AsSbSTe2, sheet, +2% biaxial strain in its plane; DFT-PBE; valence band maximum below the vacuum level: 5.10 eV
BN, 2D slab, +2% biaxial strain in its plane; DFT (r2SCAN); valence band maximum below the vacuum level: 6.11 eV
OSb2Te2, 2D slab; PBE+D3(BJ); valence band maximum below the vacuum level: 4.64 eV
As4S3Se3, sheet; HSE06@PBE (remark: doubtful); valence band maximum below the vacuum level: 5.62 eV
As2S3, sheet, +2% uniaxial strain in its plane, at right angles to a shortest lattice vector, other dimensions held; PBEsol+D3; valence band maximum below the vacuum level: 5.60 eV
VSSe, sheet, +0.5% biaxial strain in its plane; DFT-PBE (remark: doubtful); valence band maximum below the vacuum level: 5.84 eV
MoS2Se2W, 2D slab, +1.5% biaxial strain in its plane; HSE06@PBE; valence band maximum below the vacuum level: 5.67 eV
Sn3PbO4, sheet, +1.6% uniaxial strain in its plane, at right angles to a shortest lattice vector; DFT-PBE (remark: doubtful); valence band maximum below the vacuum level: 5.34 eV